[DFT (r2SCAN)] La2Pd4Sn3Bi [P-4m2]: resistivity times mean free path along worst axis = 28.9 ×10⁻¹⁶ Ω m²
[DFT (r2SCAN)] trigonal Zr4Sn2CN [#164]: resistivity times mean free path along worst axis = 37.9 ×10⁻¹⁶ Ω m²